RbMnBiCl6 (space group P312, trigonal) / TASK / largest spin moment on one atom: 4.620 μB
K2PbMnV2O8 (space group P-3m1, trigonal), using the K2BaMnV2O8 cell parameters / r²SCAN / largest spin moment on one atom: 4.482 μB